Hf₃Pd₅ (110) (P4/mmm), 9.6 Å film
functional: r2SCAN+D3(BJ)-ATM
remark: doubtful: it includes the strain energy of another functional's geometry
surface energy per unit area: 1.87 J/m2

ordered CdSe₀.₅Te₀.₅ (110) (I-42d), 8.9 Å film
functional: GGA-PBEsol
surface energy per unit area: 0.29 J/m2